Simulation summary

According to r2SCAN+rVV10 with HSE06 band edges, H at an interstitial site (H_i) in cubic ordered Mg0.125Cd0.875Te [F-43m] (in the growth regime where the defect forms most readily) has a formation energy with Fermi level at valence band top (charge +1) of 1.11 eV, a formation energy with Fermi level at valence band top (charge 0) of 2.64 eV and a formation energy with Fermi level at valence band top (charge -1) of 3.24 eV.